At the DFT-r2SCAN level, Zn2Sn2PSb3 (space group C2) shows a theoretical largest energy gap near the Fermi level of 0.258 eV and a theoretical E_gap (HOMO-LUMO) of 0.258 eV.